Relaxed structures from a DFT study of the reaction NH3(g) → NH2* + H* (dissociative adsorption) at the two atoms of one dimer (bare C and bare C) on otherwise H-covered diamond(001)-2×1

They can include metastable forms and reference structures, such as a clean host or a free molecule. Learned potentials proposed many of the starting structures, and made any amorphous part.

A slab (C112H33N), relaxed in r2SCAN+rVV10 with the first 48 atoms held:
146
Lattice="10.0618 0 0 0 10.0618 0 0 0 22.5" pbc="T T F"
H 0 2.59 6
H 2.515 2.59 6
H 5.031 2.59 6
H 7.546 2.59 6
H 0 4.957 6
H 2.515 4.957 6
H 5.031 4.957 6
H 7.546 4.957 6
H 0 7.62 6
H 2.515 7.62 6
H 5.031 7.62 6
H 7.546 7.62 6
H 0 9.988 6
H 2.515 9.988 6
H 5.031 9.988 6
H 7.546 9.988 6
C 0 2.973 7.01
C 2.515 2.973 7.01
C 5.031 2.973 7.01
C 7.546 2.973 7.01
C 0 4.573 7.01
C 2.515 4.573 7.01
C 5.031 4.573 7.01
C 7.546 4.573 7.01
C 0 8.004 7.01
C 2.515 8.004 7.01
C 5.031 8.004 7.01
C 7.546 8.004 7.01
C 0 9.604 7.01
C 2.515 9.604 7.01
C 5.031 9.604 7.01
C 7.546 9.604 7.01
C 1.258 0 7.785
C 3.773 0 7.785
C 6.289 0 7.785
C 8.804 0 7.785
C 1.258 2.515 7.785
C 3.773 2.515 7.785
C 6.289 2.515 7.785
C 8.804 2.515 7.785
C 1.258 5.031 7.785
C 3.773 5.031 7.785
C 6.289 5.031 7.785
C 8.804 5.031 7.785
C 1.258 7.546 7.785
C 3.773 7.546 7.785
C 6.289 7.546 7.785
C 8.804 7.546 7.785
C 1.265 1.258 8.624
C 3.764 1.256 8.619
C 6.298 1.256 8.619
C 8.797 1.258 8.624
C 1.265 6.288 8.624
C 3.764 6.291 8.619
C 6.298 6.291 8.619
C 8.797 6.288 8.624
C 1.268 3.773 8.785
C 3.762 3.773 8.783
C 6.3 3.773 8.783
C 8.794 3.773 8.785
C 1.267 8.804 8.783
C 3.763 8.804 8.782
C 6.299 8.804 8.782
C 8.795 8.804 8.783
C 5.031 1.249 9.485
C 0 1.258 9.499
C 0 6.289 9.499
C 5.031 6.298 9.485
C 2.516 1.257 9.601
C 7.546 1.258 9.601
C 0 3.773 9.588
C 5.031 3.773 9.584
C 2.516 6.289 9.601
C 7.546 6.289 9.601
C 0 8.805 9.587
C 5.031 8.804 9.585
C 2.517 3.773 9.693
C 7.545 3.773 9.693
C 2.515 8.804 9.687
C 7.547 8.805 9.687
C -0.001 0.015 10.394
C 5.031 0.013 10.39
C 0 2.501 10.395
C 5.032 2.478 10.373
C 0 5.046 10.395
C 5.031 5.068 10.373
C 0 7.532 10.394
C 5.031 7.533 10.39
C 2.515 0.012 10.574
C 7.547 0.012 10.574
C 2.514 2.503 10.583
C 7.548 2.503 10.583
C 2.514 5.044 10.582
C 7.548 5.043 10.583
C 2.515 7.535 10.574
C 7.547 7.534 10.573
C 1.168 0.015 11.385
C 3.863 0.012 11.382
C 6.199 0.012 11.381
C 8.893 0.015 11.385
C 1.166 2.501 11.387
C 3.861 2.487 11.397
C 6.202 2.486 11.397
C 8.896 2.501 11.386
C 1.167 5.045 11.387
C 8.895 5.044 11.387
C 3.86 5.059 11.397
C 6.201 5.059 11.396
C 1.168 7.532 11.384
C 3.863 7.535 11.382
C 6.199 7.535 11.382
C 8.893 7.532 11.384
C 4.338 3.773 12.049
C 5.726 3.773 12.056
C 4.224 1.245 12.217
C 5.842 1.244 12.217
C 0.809 1.257 12.21
C 9.249 1.258 12.212
C 0.813 3.773 12.184
C 9.249 3.772 12.186
C 0.811 6.289 12.209
C 4.222 6.301 12.217
C 5.84 6.301 12.216
C 9.25 6.289 12.209
C 0.812 8.805 12.181
C 4.218 8.804 12.177
C 5.844 8.805 12.177
C 9.248 8.805 12.181
H 3.788 1.244 13.22
H 6.284 1.243 13.216
H 1.245 1.258 13.215
H 8.811 1.269 13.215
H 1.244 3.772 13.189
H 8.82 3.761 13.191
H 1.247 6.289 13.214
H 3.789 6.302 13.221
H 6.274 6.304 13.22
H 8.815 6.289 13.214
H 1.236 8.805 13.19
H 3.793 8.805 13.186
H 6.269 8.806 13.186
H 8.824 8.805 13.19
H 6.489 3.423 14.321
N 7.069 3.063 15.078
H 7.444 3.872 15.561
H 6.436 2.614 15.73
